DFT results

| crystal | symmetry | case | method | remark | result |
|---|---|---|---|---|---|
| distorted cubic TaN(100) without adsorbates | - | C atom (in C5H7O; bonded to 2 C, and to Ta of the surface) of reacted acetylacetone (enol) (split into C5H7O (on Ta) and OH (on Ta)), coverage 0.65 per nm² | PBEsol ΔSCF on r2SCAN+rVV10 geometries | not checked against measurements; the thin slab distorts; the surface is metastable, as it has a lower form; the slab is probably too thin, so it may be 0.4 eV off; other products may be lower | core-level C 1s binding-energy shift (relative to C bonded to O and 2 C in gaseous Hacac, 1.31, 1.38 and 1.49 Å from its heavy neighbours, after adding the adsorbate-free surface's work function) -6.39 eV |
| ferroelectric LiTaO3 | R3c | interstitial Si | HSE | the guest may have taken a host atom's site; this charge state isn't settled | distance from the Si atom to its nearest neighbour, O (charge +4) 1.78 Å |